DFT results

rev-vdW-DF2 run on ScBeCF [#166] finished: energy of formation = -1.7 eV/atom
r2SCAN+rVV10 run on BeGeN2 [#115] finished: computed gap's slope with the logarithm of the volume = -0.05 eV, gap's slope with pressure = 0.3 meV per GPa, computed least direct gap's slope with the logarithm of the volume = -0.05 eV
r²SCAN run on IrO3(10-11) [#167] finished: surface energy = 1.2 J/m2
r2SCAN+U run on CaCo5O10 [#15] finished: energy of formation = -1.3 eV/atom
HSE06 run on Mg2GaAsN4 [#82], temperature: 300 finished: lattice thermal conductivity along c at 300 K by the Boltzmann equation in HSE06 = 60.01 W/(m K)
r2SCAN+U run on Zr2WO6 [#137] finished: volume = 11 Å³/atom
r²SCAN run on GaRuO4 [#14] finished: computed band gap = 0.5 eV
Boltzmann equation in r2SCAN run on Mg3Zn3Mn2Mo7ON14 [#156] (remark: without scattering by spins) finished: mean lattice thermal conductivity in r2SCAN at 300 K = 17.7 W/(m K)
r2SCAN+rVV10 run on SrHfP2 [#166] finished: energy of formation = -1.4 eV/atom
r²SCAN run on HfNb3C3N [#123] finished: density = 9.22 g/cm³, energy above competing phases = 12 meV/atom, cohesive energy = 7.62 eV/atom, states at Fermi level = 0.38 per eV per atom
AMSET without the carriers' screening of phonons (r2SCAN's bands fitted to HSE06's, with spin-orbit coupling) run on NaPbLaTe3 [#44], temperature: 600, bands: hse06, carriers: holes, doping: 19 finished: Seebeck coefficient with 10¹⁹ holes per cm³ at 600 K by AMSET = 416 μV/K, peak power factor with holes at 600 K by AMSET = 14.4 μW/(cm K²), peak power factor with holes at 600 K by AMSET along the best axis = 28.9 μW/(cm K²), ratio of the best axis's peak power factor with holes at 600 K by AMSET to the worst axis's at that doping = 4.9, peak figure of merit with holes at 600 K for an assumed lattice = 0.52
HSE06 run on Mg2HfTiO6 [#146] finished: computed least direct gap = 5.57 eV
r²SCAN run on Ti5WO13 [P-1] finished: net moment = 0.0 μB/atom
r²SCAN run on Cu2ZnMn5Te8 [#115] finished: largest atomic moment = 4.35 μB, magnetisation = 0.57 T, size of the spin polarisation at Fermi level = 100 %, lead of parallel spins over the best other order = 18 meV per magnetic atom
r²SCAN run on Ti4TaN3 [#166] finished: bulk modulus = 234 GPa
r2SCAN+rVV10 run on Ca2SnSiO4Br2 [#2] finished: bulk modulus = 37 GPa
r2SCAN+rVV10 run on LiAgGa2Se4(102) [#82] finished: surface energy = 0.6 J/m2
r²SCAN run on SnGe6Si [#121] finished: net moment = 0.0 μB/atom
r2SCAN+rVV10, with HSE06's ε∞ run on CsHgF4 [C2/c] finished: static permittivity = 6
GGA-PBEsol run on KNa8V3O3S9 [Cc] finished: volume = 22 Å³/atom
r²SCAN run on ScZr2Nb12 [#139] (remark: the magnetic order is undecided) finished: net moment = 0.1 μB/atom
HSE06 run on Na2NiC4 [#12] finished: static permittivity = 11
r2SCAN+U run on NiNbSbO6 [#113] finished: computed band gap = 2.5 eV
r²SCAN run on Y2O2S [Immm] finished: energy of formation = -3.4 eV/atom